Calculated properties

Formula	Case	Functional	Remark	on-site force constant of Pt along the softest direction [eV/Å²]	Intermediate principal value of the onsite force-constant tensor Φ_ii of the platinum atom [eV/Å²]	Largest eigenvalue of the on-site force-constant matrix of Pt [eV/Å²]
4H-SiC	platinum dopant on a silicon site, 4H phase, h site of the Si sublattice, -1 charge state, spin moment 3 μ_B	DFT (PBEsol)	its small supercell probably lowers the symmetry; from a small supercell, whose images affect the defect strongly	14.5	15.3	15.3
Ge	substitutional platinum impurity, zero net charge	HSE06 hybrid DFT	rough, as its electronic state depends on the k-points; rough, as an atom is too loosely held to be harmonic; the force constants are rough	11.8	11.8	16.4